Simulation summary

triclinic KAg23GdAl7F48 (No. 1)
functional: r2SCAN meta-GGA
remark: the magnetic order is undecided
magnetization M: 0.09 μB/atom

hexagonal ScOs3Be2Al6 (No. 191)
functional: r2SCAN meta-GGA
ρ_calc: 7.83 g/cm³
E_coh per atom: 5.20 eV atom⁻¹
Fermi-level density of states: 0.27 per eV per atom

orthorhombic La2Cu2Ti3O10 (No. 64)
functional: HSE06 hybrid DFT
formation energy: -2.89 eV atom⁻¹

orthorhombic CuInTeS (No. 24)
functional: r2SCAN+rVV10
V/N: 25.1 Å3/atom

monoclinic SnSi9 (No. 12)
functional: HSE06 hybrid DFT
calculated min. direct gap: 0.78 eV
calculated band-gap energy (incl. SOC): 0.69 eV

Mg2HfSn2Se8 (P43), (100) surface
functional: r2SCAN+rVV10
specific surface energy: 0.40 J m⁻²

ThAgAsO (P4/nmm)
functional: r2SCAN meta-GGA
V/N: 18.3 Å3/atom

trigonal HfZr2Fe5Co (No. 164)
functional: r2SCAN meta-GGA
ρ_calc: 8.80 g/cm³
decomposition energy (negative if stable): 17 meV per atom
E_coh per atom: 5.31 eV atom⁻¹
Fermi-level density of states: 0.60 per eV per atom